Computed values

HSE06+D3(BJ) run on LaH2I [R-3m, #166] (remark: without LO-TO splitting) finished: maximum zone-center phonon frequency (no LO-TO splitting) = 1098 1/cm
PET-OMat-S (machine-learned potential) run on Zn3Ga2O6 [R3m, #160] finished: stiffness matrix element C44 = 49.98 GPa, ν_VRH = 0.351, v_L (polycrystal) = 6.198 km s⁻¹, transverse sound velocity v_t of the polycrystalline aggregate = 2.966 km s⁻¹, θ_D from elastic constants = 438.7 K
PET-OMAD-S (machine-learned potential) run on Ca2MoO5 [C2], at 9 GPa finished: lowest zone-center optical phonon frequency (negative if imaginary) = 153.9 1/cm
DFT-PBEsol run on ZnCd2Al2S6 [P1, #1], cell parameters taken from ZnCd2Al2Se6 (remark: without LO-TO splitting) finished: maximum zone-center phonon frequency (no LO-TO splitting) = 394 1/cm
r2SCAN+rVV10 run on SnMgSe2 [P6_3mc, #186] finished: a-axis length = 4.115 Å, unit-cell parameter c = 15.36 Å, theoretical density = 4.439 g/cm^3, nearest-neighbor distance averaged over all atoms = 2.632 Å
DFT-PBEsol run on PtAu3 [P4/mmm] finished: stiffness matrix element C13 = 188.8 GPa, stiffness matrix element C33 = 218.5 GPa, stiffness matrix element C44 = 49.41 GPa, ν_VRH = 0.425, v_L (polycrystal) = 3.485 km s⁻¹, transverse sound velocity v_t of the polycrystalline aggregate = 1.260 km s⁻¹
DFT-PBEsol run on Mg5S4Te [I-4m2] (remark: without LO-TO splitting) finished: maximum zone-center phonon frequency (no LO-TO splitting) = 379 1/cm
PET-OMAD-S (machine-learned potential) run on Mg3PBr3 [Pm-3m] finished: Voigt–Reuss–Hill shear modulus = 35.76 GPa, E_VRH = 86.94 GPa, stiffness matrix element C11 = 103.2 GPa, stiffness matrix element C12 = 24.85 GPa, stiffness matrix element C44 = 33.65 GPa, ν_VRH = 0.216
WC run on ScTiCo4 [F-43m] finished: atomic volume = 12.4 Å³ per atom
DFT-r2SCAN run on SbSO [I4/mmm, #139] (remark: without LO-TO splitting) finished: maximum zone-center phonon frequency (no LO-TO splitting) = 522 1/cm
PET-OMat-S (machine-learned potential) run on TaNb3C2N2 [P-6m2, #187] (remark: without LO-TO splitting) finished: maximum zone-center phonon frequency (no LO-TO splitting) = 715 1/cm
SevenNet-l3i5 (machine-learned potential) run on Mg5ZnSe [P4/mmm, #123] finished: lowest zone-center optical phonon frequency (negative if imaginary) = 45.26 1/cm
DFT-PBEsol run on alpha-KHF2 [I4/mcm] finished: a-axis length = 5.616 Å, unit-cell parameter c = 6.733 Å, theoretical density = 2.443 g/cm^3, nearest-neighbor distance averaged over all atoms = 1.544 Å; vs experiment: a = 5.681, c = 6.824 Å (tetragonal), density = 2.37 g/cm³
DFT (LDA) run on Sn3Ge2Si3 [P3m1, #156], under 0.5 GPa finished: N(E) within ~0.2 eV of E_F = 0.183 states/eV per atom
DFT (LDA) run on La3Pb2Ga [P-3m1, #164] finished: atomic volume = 28.9 Å³ per atom
DFT-r2SCAN run on Ru4NiPd3Si4 [I-42m, #121] (remark: doubtful: the cell is unstable against strain in DFT) finished: Voigt–Reuss–Hill shear modulus = 53.58 GPa, E_VRH = 147.5 GPa, stiffness matrix element C11 = 285.8 GPa, stiffness matrix element C12 = 128.4 GPa, stiffness matrix element C13 = 155.2 GPa, stiffness matrix element C33 = 374.1 GPa